## tetragonal MnIr$_{5}$Al$_{4}$ intermetallic (#123)
r²SCAN results
NN Ir–Al separation: 2.55 Å
NN Mn–Ir separation: 2.66 Å

## orthorhombic PdInGa intermetallic (#62)
r²SCAN results
NN Pd–Ga separation: 2.59 Å
NN Pd–In separation: 2.80 Å

## C16H16Se2 (P21/c)
r2SCAN+rVV10 results
NN C–H separation: 1.08 Å
closest C–C contact distance: 1.38 Å
NN C–Se separation: 1.96 Å

## monoclinic sodium cadmium osmium oxide (NaCd$_{2}$OsO$_{6}$) (#14)
r²SCAN results
NN Os–O separation: 1.84 Å
NN Cd–O separation: 2.21 Å
NN Na–O separation: 2.26 Å

## hexagonal ScCu$_{5}$ intermetallic (#191)
r²SCAN results
closest Cu–Cu contact distance: 2.42 Å
NN Sc–Cu separation: 2.80 Å

## hexagonal scandium zinc aluminum silicide (Sc$_{3}$ZnAl$_{3}$Si$_{2}$) (#189)
r²SCAN results
NN Al–Si separation: 2.57 Å
NN Zn–Al separation: 2.59 Å
NN Sc–Zn separation: 2.71 Å

## C4H7N3O (P21/c)
r2SCAN+rVV10 results
NN H–O separation: 1.00 Å
NN C–H separation: 1.08 Å
NN C–N separation: 1.31 Å

## Y2Ni2Ga7Ge (I4mm)
r²SCAN results
NN Ni–Ga separation: 2.28 Å
NN Y–Ge separation: 2.95 Å
NN Y–Ga separation: 3.00 Å

## tetragonal VOF$_{3}$ (#76)
r²SCAN results
NN V–O separation: 1.54 Å
NN V–F separation: 1.73 Å

## tetragonal Pd$_{2}$Ag$_{3}$ intermetallic (#123)
r²SCAN results
NN Pd–Ag separation: 2.75 Å
closest Ag–Ag contact distance: 2.82 Å

## Y2MnCoSi2C (Cm)
r²SCAN results
NN Co–C separation: 1.80 Å
NN Mn–C separation: 1.81 Å
NN Co–Si separation: 2.31 Å
NN Y–C separation: 2.56 Å

## orthorhombic YKP$_{2}$Se$_{6}$ (#19)
r2SCAN+rVV10 results
NN P–Se separation: 2.15 Å
NN Y–Se separation: 2.94 Å
NN K–Se separation: 3.41 Å